ordered TiSi<sub>0.5</sub>Ge<sub>1.5</sub> (C2, monoclinic) was studied in AM05, where its DOS within ~0.2 eV of E<sub>F</sub> equals 0.368 states/eV per atom.
Within r2SCAN, Cd<sub>2</sub>Zn<sub>5</sub>Te<sub>7</sub> (R3m, rhombohedral) ((0001) biaxial strain, ε<sub>∥</sub> = +1%, ε<sub>⊥</sub> = 0) is found to have a strain energy per atom of 1.772 meV/atom and a mean biaxial stress (tension positive) of 1.030 GPa.
Within HSE06, InLaGe<sub>2</sub>O<sub>7</sub> (C2/m, monoclinic) is found to have a calculated VBM–CBM gap of 4.59 eV.
Within GW (G₀W₀@PBE), C<sub>14</sub>H<sub>10</sub>Br<sub>2</sub> (P2<sub>1</sub>/c, monoclinic) (under an applied pressure of 1 GPa) is found to have a calculated E<sub>g</sub>^dir of 5.597 eV.
ordered Sn<sub>0.25</sub>Si<sub>0.75</sub>O<sub>2</sub> (Immm, orthorhombic) (ε_[100] = -1.5%, uniaxial) was studied in PBEsol, where its hole effective mass (harmonic mean over directions) equals 1.343 mₑ, its strain energy per atom equals 3.347 meV/atom and its tension-positive uniaxial stress equals -7.843 GPa.
Within PBEsol, wurtzite-derived Zn<sub>2</sub>PN<sub>3</sub> (ε_[100] = -2.4%, uniaxial) is found to have a conduction-band effective mass of 0.33 mₑ.
Within PBEsol, HfTiNi2Si2 (R3m) (-0.5% biaxial strain in the (0001) plane) is found to have a hole effective mass (harmonic mean over directions) of 0.924 mₑ, a strain energy per atom of 0.821 meV/atom and a mean biaxial stress (tension positive) of -1.683 GPa.
Within r2SCAN, Ba<sub>2</sub>AsTaO<sub>6</sub> (Fm-3m, cubic) is found to have a conduction-band effective mass of 0.69 mₑ.
Cu3AsS4 (Fmm2) was studied in WC, where its DOS within ~0.4 eV of E<sub>F</sub> equals 0.228 states/eV per atom.
WFeIr<sub>6</sub> (P4/mmm, tetragonal) was studied in PBEsol, where its formation enthalpy equals -0.22 eV atom⁻¹.
LaSm<sub>5</sub>IrSe<sub>2</sub> (Amm2, orthorhombic) was studied in MACE-MPA-0 (machine-learned potential), where its modulus of rigidity (Hill average) equals 22.94 GPa, its VRH Young's modulus equals 61.12 GPa, its Poisson's ratio ν<sub>H</sub> in the Hill approximation equals 0.332, its polycrystalline longitudinal sound velocity equals 3.256 km s⁻¹, its speed of sound (shear waves, polycrystal) equals 1.633 km s⁻¹ and its Debye temperature derived from elastic moduli equals 182.7 K.
Ag<sub>3</sub>Cu<sub>2</sub>NiSn<sub>2</sub> (R3m, rhombohedral) was studied in LDA, where its DOS within ~0.2 eV of E<sub>F</sub> equals 0.340 states/eV per atom.